Computed values

Calculations on CH3CH2OH* dissociation to CH2CH2OH* and H* on Rh(111) with 1.9 preadsorbed methylcyclopentadienyl groups per nm² (cell cross-section 1.57 nm^2) with harmonic transition-state theory on RPBE//rev-vdW-DF2 yield a log10 of the reverse rate constant in s⁻¹ at 300 °C, per site at unit coverages of 8.0.